First-principles data

## In₂GaAlTe₄ (I4̄2m), lead substitutional on indium, site fraction 1/8
GGA-PBEsol results
remark: doubtful: the cell's symmetry or starting geometry may have kept it from a lower structure
substitutional energy: 0.18 eV

## LiScZrCoCu₂Al₃ (Pm)
DFT-LDA results
remark: doubtful: it includes the strain energy of another functional's geometry
enthalpy of formation: -0.35 eV per atom